Computed values

[r2SCAN+rVV10] antipolar orthorhombic Pbca HfO₂ with a silicon cation fraction of 6.25%, on a (001) polar-phase template at -3% epitaxial strain, in its own energetically favored orientation, one Hf₃₀Si₂O₆₄ quasirandom configuration: ECN of Si = 4.7, average bond length of Si = 1.760 Å, ECN of Hf = 6.7, average bond length of Hf = 2.125 Å, ECN of O = 3.2, average bond length of O = 2.082 Å